Computed values

At the r²SCAN level, hexagonal NiHfC (P$\bar{6}$2m, #189) shows a CIELAB lightness L* of 72, an a* (CIELAB colour) of -4, a CIELAB yellow-blue coordinate b* of 4 and a chroma (C*$_{ab}$) of 6. At the r²SCAN level, tetragonal W$_3$Ta$_2$ (P4/mmm, #123) shows a CIELAB lightness L* of 77, an a* (CIELAB colour) of 3, a CIELAB yellow-blue coordinate b* of 2 and a chroma (C*$_{ab}$) of 4. According to r²SCAN, cubic InPdRhLi (F$\bar{4}$3m, #216) has a CIELAB lightness L* of 81, an a* (CIELAB colour) of 1, a CIELAB yellow-blue coordinate b* of 5 and a chroma (C*$_{ab}$) of 5. At the r²SCAN level, tetragonal PdNi$_6$Ti (P4/mmm, #123) shows a CIELAB lightness L* of 85, an a* (CIELAB colour) of 0.00, a CIELAB yellow-blue coordinate b* of 1 and a chroma (C*$_{ab}$) of 1. At the r²SCAN level, hexagonal Mo$_5$Ge$_3$C (P6$_3$/mcm, #193) shows a CIELAB lightness L* of 77, an a* (CIELAB colour) of 2, a CIELAB yellow-blue coordinate b* of 3 and a chroma (C*$_{ab}$) of 4. At the r²SCAN level, Pd8AuSb2 (C2/m) shows a CIELAB lightness L* of 80, an a* (CIELAB colour) of 1, a CIELAB yellow-blue coordinate b* of 3 and a chroma (C*$_{ab}$) of 3. At the r²SCAN level, monoclinic Pd$_6$La$_2$Ge (C2/m, #12) shows a CIELAB lightness L* of 75, an a* (CIELAB colour) of 3, a CIELAB yellow-blue coordinate b* of 2 and a chroma (C*$_{ab}$) of 4. According to r²SCAN, orthorhombic HgRhLa (Cmcm, #63) has a CIELAB lightness L* of 78, an a* (CIELAB colour) of 2, a CIELAB yellow-blue coordinate b* of 5 and a chroma (C*$_{ab}$) of 5. At the r²SCAN level, PdRh5Te8 (F-43m) shows a CIELAB lightness L* of 76, an a* (CIELAB colour) of -1, a CIELAB yellow-blue coordinate b* of 2 and a chroma (C*$_{ab}$) of 2. According to r²SCAN, monoclinic Ta$_5$TiC$_3$ (C2/m, #12) has a CIELAB lightness L* of 75, an a* (CIELAB colour) of 1, a CIELAB yellow-blue coordinate b* of 1 and a chroma (C*$_{ab}$) of 1. According to r²SCAN, tetragonal TiZr$_2$HfO (P4/mmm, #123) has a CIELAB lightness L* of 82, an a* (CIELAB colour) of -1, a CIELAB yellow-blue coordinate b* of 2 and a chroma (C*$_{ab}$) of 2. According to r²SCAN, CaMgIn3 (I-4m2) has a CIELAB lightness L* of 82, an a* (CIELAB colour) of 2, a CIELAB yellow-blue coordinate b* of -3 and a chroma (C*$_{ab}$) of 3. According to r²SCAN, tetragonal RhNdSi$_3$ (I4mm, #107) has a CIELAB lightness L* of 79, an a* (CIELAB colour) of 1, a CIELAB yellow-blue coordinate b* of 3 and a chroma (C*$_{ab}$) of 3. At the r²SCAN level, trigonal Zn$_3$CuPd$_2$ (P$\bar{3}$m1, #164) shows a CIELAB lightness L* of 87, an a* (CIELAB colour) of 5, a CIELAB yellow-blue coordinate b* of 23 and a chroma (C*$_{ab}$) of 24. At the r²SCAN level, monoclinic Au$_6$RhZr$_2$ (C2/m, #12) shows a CIELAB lightness L* of 77, an a* (CIELAB colour) of -1, a CIELAB yellow-blue coordinate b* of 3 and a chroma (C*$_{ab}$) of 3. At the r²SCAN level, tetragonal AgCu$_2$ (I4/mmm, #139) shows a CIELAB lightness L* of 89, an a* (CIELAB colour) of 2, a CIELAB yellow-blue coordinate b* of 8 and a chroma (C*$_{ab}$) of 8. According to r²SCAN, tetragonal Pt$_7$InGe$_2$Bi$_2$ (I4/mmm, #139) has a CIELAB lightness L* of 83, an a* (CIELAB colour) of -3, a CIELAB yellow-blue coordinate b* of 1 and a chroma (C*$_{ab}$) of 3. At the r²SCAN level, tetragonal Ga$_4$Ru$_5$Ge (P4/mmm, #123) shows a CIELAB lightness L* of 66, an a* (CIELAB colour) of -5, a CIELAB yellow-blue coordinate b* of -12 and a chroma (C*$_{ab}$) of 13. According to r²SCAN, tetragonal ZnPtCaGe$_2$ (I$\bar{4}$m2, #119) has a CIELAB lightness L* of 71, an a* (CIELAB colour) of 3, a CIELAB yellow-blue coordinate b* of -7 and a chroma (C*$_{ab}$) of 8. According to r²SCAN, BaCuF6 (R-3m) has a CIELAB lightness L* of 47, an a* (CIELAB colour) of -17, a CIELAB yellow-blue coordinate b* of -5 and a chroma (C*$_{ab}$) of 17. At the r²SCAN level, Ba4Cu3Au (Pmm2) shows a CIELAB lightness L* of 78, an a* (CIELAB colour) of 0.00, a CIELAB yellow-blue coordinate b* of 12 and a chroma (C*$_{ab}$) of 12. According to r²SCAN, hexagonal Cr$_2$CAs (P6$_3$/mmc, #194) has a CIELAB lightness L* of 77, an a* (CIELAB colour) of 0.00, a CIELAB yellow-blue coordinate b* of 7 and a chroma (C*$_{ab}$) of 7. According to r²SCAN, orthorhombic Cu$_2$Y$_3$ (Cmmm, #65) has a CIELAB lightness L* of 77, an a* (CIELAB colour) of 1, a CIELAB yellow-blue coordinate b* of 7 and a chroma (C*$_{ab}$) of 7. At the r²SCAN level, La2Ag2Sn (Immm) shows a CIELAB lightness L* of 77, an a* (CIELAB colour) of 0.00, a CIELAB yellow-blue coordinate b* of 1 and a chroma (C*$_{ab}$) of 1.